Calculated properties

## Ca4ZnAl (P4/mmm), (110) surface, 5.2 Å film
DFT (LDA) results
remark: doubtful
electronic density of states near the Fermi level (within about 0.2 eV): 0.963 states/eV per atom

## (100) LaTiIr2Ga surface (#119), film thickness 6.1 Å
DFT-PBEsol results
electronic density of states near the Fermi level (within about 0.2 eV): 0.690 states/eV per atom

## ScCoC2, (100)-oriented slab, approx. thickness 12 Å, Ni instead of the outermost Co
HISS results
electronic density of states near the Fermi level (within about 0.2 eV): 0.228 states/eV per atom

## Hf2TiC2 (C2/m), (001) surface, 5.9 Å film
DFT-PBEsol results
electronic density of states near the Fermi level (within about 0.2 eV): 0.547 states/eV per atom

## (110) Sr2Ir surface (#225), film thickness 7.6 Å
DFT-HSE06 results
electronic density of states near the Fermi level (within about 0.2 eV): 0.637 states/eV per atom

## Sc4BBi2 (I4/mmm), (001) surface, 15.0 Å film
DFT-HSE06 results
electronic density of states near the Fermi level (within about 0.2 eV): 0.634 states/eV per atom

## (101) Ru2NiAl3 surface (#123), film thickness 8.4 Å
SG4 results
electronic density of states near the Fermi level (within about 0.2 eV): 0.649 states/eV per atom

## LaYCu2Si2 (#164)
DFT-HSE06 results
electronic density of states near the Fermi level (within about 0.2 eV): 0.244 states/eV per atom

## ScNiGa2 (Cmcm), (001) surface, 12.8 Å film
BEEF-vdW results
electronic density of states near the Fermi level (within about 0.2 eV): 0.588 states/eV per atom

## (110) Sc2IrCo surface (#225), film thickness 8.9 Å
DFT-HSE06 results
electronic density of states near the Fermi level (within about 0.2 eV): 0.390 states/eV per atom
spin polarization near the Fermi level: 10.72 %
max. atomic spin moment m_s: 1.735 Bohr magnetons

## PtNi2, (010)-oriented slab, ca. 11 Å thick
HISS results
remark: doubtful: the cells may be in different spin or electronic states, so their differences needn't come from the stated change
electronic density of states near the Fermi level (within about 0.2 eV): 0.227 states/eV per atom
spin polarization near the Fermi level: 3.66 %
max. atomic spin moment m_s: 1.376 Bohr magnetons

## Hf3Se2 (#139), 2D sheet, layer count 2
r²SCAN+D3(BJ) results
electronic density of states near the Fermi level (within about 0.2 eV): 0.284 states/eV per atom

## Ta3Se4 (P63/m), (11-20) surface, 10.0 Å film
DFT-PBEsol results
electronic density of states near the Fermi level (within about 0.2 eV): 0.556 states/eV per atom

## Y3ZnGa3Ge2 (P-62m)
DFT-r2SCAN results
electronic density of states near the Fermi level (within about 0.2 eV): 0.300 states/eV per atom

## (110) Ta4MoCr surface (#123), film thickness 4.5 Å
DFT-PBEsol results
remark: doubtful
electronic density of states near the Fermi level (within about 0.2 eV): 1.328 states/eV per atom

## (100) YNbSi surface (#139), film thickness 7.9 Å
HISS results
electronic density of states near the Fermi level (within about 0.2 eV): 0.901 states/eV per atom